DFT results

the reaction Ir(EtCp)(chd)* → Ir(EtCp)* + chd* on Ir(100), chd: 1,3-cyclohexadiene by rev-vdW-DF2 (remark: a much lower path may exist; DFT didn't follow the whole path) -> Ir-C bond length in the transition state (breaking bond) 2.63 Å, magnitude of the TS imaginary frequency with the slab atoms held fixed 113 cm^-1, q_Bader(ads) at the TS -0.01 e, E_ZPE(TS) − E_ZPE(IS) -0.20 eV